Computed values

Task: estimate the RPBE result for Ti diffusion along the coincidence interface of Mo(110) with Ti-terminated TiN(111) (matched at 14:13 surface cells, rotated by 0.8°, TiN strained by 0.2% and -2.7%) (remark: the same calculation in r2SCAN missed its lab check; an idealized interface).
Answer: migration barrier of the pair of substitutional Ti and a vacancy on Mo sites (along [-111]) 1.32 eV and migration barrier of the pair of substitutional Ti and a vacancy on Mo sites (along [1-12]) 1.32 eV